Calculated properties

* an O vacancy near the interface of amorphous Al2O3 on amorphous In3GaZn2O8, 4.2 Å into the amorphous Al2O3 from interface 2, at a site bonded to 3 Al: TASK (remark: one site in one model; one charge is only metastable; not converged with the cell's size; an unsure charge correction; a lower structure may be missing; the same calculation in HSE06 missed its lab check) ε(+2/+1) − E_VBM, a-In3GaZn2O8 3.45 eV, ε(+2/0) − E_VBM, a-In3GaZn2O8 3.15 eV
* V_O near the a-HfO2/a-In3GaZn2O8 interface, a-In3GaZn2O8 side, 2.8 Å from interface 2, local coordination 3 In + 1 Zn: HISS (remark: one site in one model; a metastable level in HSE06; the glass itself may hold the carrier; a lower structure may be missing; the same calculation in HSE06 missed its lab check) ε(+2/+1) − E_VBM, a-In3GaZn2O8 2.89 eV